Simulation summary

At the HSE06 level, TiAl8C7 in R-3m shows a calculated direct gap Eg^dir of 0.84 eV.